We ran r2SCAN+rVV10 on CF3 adsorbed on bare Ir(111) (coverage 0.98 per nm², intact) and found that its shortest C-Ir bond length between adsorbate and surface is 2.06 Å and its largest change in d(C–F) from the free to the adsorbed molecule is 0.040 Å.